Computed values

Compound; Space group; Functional; Result
EuMn2As2; P-3m1; r2SCAN; "α_s (opaque sample) 66 %; T_vis of a 10 nm film 41 %; bandwidth of hyperbolic dispersion 0.00 eV; avg. Im ε_inter for λ from 800 to 2500 nm 5.5"
Ca2PtBi; P4/mmm, No. 123; r²SCAN+rVV10; "imaginary part of the interband dielectric function at 0.5 eV 27; imaginary part of the interband dielectric function at 0.75 eV 14; imaginary part of the interband dielectric function at 1 eV 17; imaginary part of the interband dielectric function at 1.25 eV 12; imaginary part of the interband dielectric function at 1.5 eV 9.1; imaginary part of the interband dielectric function at 2 eV 12"
La2SnO; P4/nmm, No. 129; r²SCAN+rVV10; incompressibility 70 GPa
La5Mg4Ag4; I4/m, No. 87; r2SCAN; Fermi-level density of states 1.01 per eV per atom
ordered LiMg0.5Hg1.5; P4/mmm, No. 123; r2SCAN; V/N 19 Å^3/atom
LiTlThS3; Cmcm, No. 63; r²SCAN+rVV10; formation energy -1.6 eV atom⁻¹
SrAgCrSe3; P21/m; r2SCAN; "shear elastic modulus 23.4 GPa; Young's modulus E 61.3 GPa; Poisson's ratio 0.31; ρ_calc 5.90 g/cc; bulk modulus 52.7 GPa; A_U 2.0"
Cu5SeS2; I4/mmm, No. 139; r²SCAN+rVV10; V/N 15 Å^3/atom
DyZnGa; P63/mmc; r2SCAN; "shear elastic modulus 63.9 GPa; Young's modulus E 152 GPa; Poisson's ratio 0.19; ρ_calc 8.29 g/cc; bulk modulus 79.5 GPa; A_U 0.43"
(HNO3)(XeF2); Pnma, No. 62; r²SCAN+rVV10 shifted to the HSE06 gap; "photon energy at which the direct absorption coefficient reaches 1 μm⁻¹ 4.76 eV; theoretical energy difference ΔE (absorption onset minus band gap) 0.10 eV; photon energy at which the direct absorption coefficient reaches 10 μm⁻¹ 6.22 eV; direct optical absorption coefficient α at λ = 589 nm 0.00 per μm; limiting efficiency of a 0.5-micrometre-thick solar cell based on the direct absorption spectrum 0.0 %"
AgPuTiS4; Imma, No. 74; r2SCAN; DOS(E_F) (with SOC) 0.56 per eV per atom
BaIr2P2; P3_221, No. 154; r²SCAN shifted to the HSE06 gap; "theoretical energy difference ΔE (absorption onset minus band gap) 0.02 eV; photon energy at which the direct absorption coefficient reaches 10 μm⁻¹ 0.63 eV; direct optical absorption coefficient α at λ = 589 nm 58 per μm; limiting efficiency of a 0.5-micrometre-thick solar cell based on the direct absorption spectrum 13.4 %"
C5H3BrOS; P2_1/c, No. 14; r²SCAN+rVV10; "minimum carbon–hydrogen bond distance d_min 1.08 Å; minimum carbon–oxygen bond distance d_min 1.22 Å; closest C–C contact distance 1.38 Å; minimum carbon–sulfur bond distance d_min 1.70 Å; minimum carbon–bromine bond distance d_min 1.88 Å"
Cs2(N3)Br; P4/mbm, No. 127; r²SCAN+rVV10; "closest N–N contact distance 1.18 Å; minimum cesium–nitrogen bond distance d_min 3.20 Å; minimum cesium–bromine bond distance d_min 3.72 Å"
KCuF6; C2/m, No. 12; r2SCAN; "V_zz(K) 1.23 ×10²¹ V/m²; EFG asymmetry parameter η at the K site 0.76; abs(C_Q) for K 1.79 MHz; highest NQR transition frequency for K 0.979 MHz; V_zz(Cu) -0.16 ×10²¹ V/m²; EFG asymmetry parameter η at the Cu site 0.72"
CoCrN2; R3m, No. 160; r2SCAN; "unscreened free-electron (Drude) plasma energy 3.04 eV; lowest principal unscreened plasma frequency 2.11 eV; lowest plasmon energy 10.36 eV; α_s (opaque sample) 48 %; T_vis of a 10 nm film 27 %; bandwidth of hyperbolic dispersion 0.00 eV"